* CH₃C(C)CHC(C)CH₂(ads) on Ru(0001): RPBE//rev-vdW-DF2 (remark: the same calculation in rev-vdW-DF2 missed its lab check) ΔEf [CH₄(g)/H₂(g) reference] 7.95 eV
* Ti(NH3)Cl3 adsorbed on N/Ti-terminated TiN(100): rev-vdW-DF2 (remark: this method missed its lab check) E_f (vs. Ti(s), HCl(g), NH₃(g), H₂(g)) -7.17 eV
* CH₂CCHCCH₂ on the Ni/Si-terminated NiSi(010) surface (b < a < c setting): rev-vdW-DF2 (remark: this method missed its lab check) ΔEf [CH₄(g)/H₂(g) reference] 4.30 eV
* c-CCHCHCHCHCH/Mo(321): optB88-vdW//rev-vdW-DF2 (remark: the same calculation in rev-vdW-DF2 missed its lab check) ΔEf [CH₄(g)/H₂(g) reference] 4.64 eV
* SiH₃SiH₂* on Si-terminated TiSi(210) (cell axes b < c < a): optB88-vdW//rev-vdW-DF2 (remark: the same calculation in rev-vdW-DF2 missed its lab check) ΔEf [SiH₄(g)/H₂(g) reference] -1.66 eV
* H adatom on Al/Co-terminated CoAl(110): r2SCAN+rVV10//rev-vdW-DF2 (remark: the same calculation in rev-vdW-DF2 missed its lab check; the slab's lower magnetic state isn't used) reaction energy of formation from gaseous H₂ -0.85 eV
* AlBr₂ on Al-terminated γ-TiAl(110): r2SCAN+rVV10//rev-vdW-DF2 (remark: the same calculation in rev-vdW-DF2 missed its lab check; the slab's lower magnetic state isn't used) formation energy relative to Al(s), HBr(g) and H₂(g) -3.83 eV
* CH₃CHCH(ads) on Al-terminated CuAl₂(001), θ phase: r2SCAN+rVV10//rev-vdW-DF2 (remark: the same calculation in rev-vdW-DF2 missed its lab check) ΔEf [CH₄(g)/H₂(g) reference] 2.13 eV
* interstitial chlorine in amorphous InGaZnO₄ quenched at 3 K/ps, where the charge -1 state is a chloride ion with Cl bound to one Zn at 2.41 Å and one In at 2.58 Å, Fermi energy at the conduction band edge, relative to half a Cl₂ molecule: HSE06 (relaxed in HSE06) (remark: a learned potential made the glass; not checked against measurements; one site in one model) ΔEf (charge -1) 0.01 eV
* substitutional fluorine impurity (F_O) in amorphous In-Ga-Zn-O of composition In:Ga:Zn = 3:1:2, host O site with Ga/Zn/Zn/In neighbours originally at 1.85/2.02/2.05/2.11 Å, EF at CB minimum, w.r.t. ½F₂ and ½O₂: HSE06 (remark: a learned potential made the glass; not checked against measurements; one site in one model) ΔEf (charge +1) -0.84 eV
* CH(ads) on W(110): r2SCAN+rVV10//rev-vdW-DF2 (remark: the same calculation in rev-vdW-DF2 missed its lab check) ΔEf [CH₄(g)/H₂(g) reference] -0.22 eV
* Si(CH3)3 adsorbed on Ir(111): optB88-vdW//rev-vdW-DF2 (remark: the same calculation in rev-vdW-DF2 missed its lab check) ΔE_form with CH₄, SiH₄ and H₂ gases as the energy reference -0.79 eV
* V_Si near the SiO₂/Si(111) interface, 0.9 Å into the Si from interface 1, at a site bonded to 1 O + 3 Si, Fermi level at the VBM of Si, against Si: HSE06 (remark: one site in one model; includes a wider rearrangement of the stack; the carrier is trapped on other atoms nearby; a lower state of another sort isn't counted; not checked against measurements) ΔEf, charge state -2 5.82 eV
* fluorine interstitial defect in a-In-Zn-O, In/Zn = 1/3, fluoride site at q = -1, bond lengths F–In 2.15 Å, F–Zn 2.16 and 2.24 Å, Fermi level at the CBM, relative to ½F₂: r2SCAN (remark: a learned potential made the glass; not checked against measurements; one site in one model) ΔEf (charge -1) -2.89 eV
* SiF adsorbed on CsCl-type RuSi(110) with Ru/Si termination: rev-vdW-DF2 (remark: this method missed its lab check) ΔE_form with HF, SiH₄ and H₂ gases as the energy reference -1.82 eV
* single water molecule incorporated molecularly or as two hydroxyl groups in amorphous indium gallium zinc oxide (In:Ga:Zn = 1:3:2), at a site beside a void where it rests at charge 0 as two hydroxyls, with O bonded to Zn at 1.94 Å, In at 2.14 Å, Zn at 2.39 Å, and O bonded to Zn at 2.04 Å, In at 2.18 Å, In at 2.42 Å, Fermi level at the conduction band minimum, against water vapour: HSE06 (remark: a learned potential made the glass; not checked against measurements, and a related check on crystals missed; without dispersion; one site in one model) ΔEf (charge 0) -0.76 eV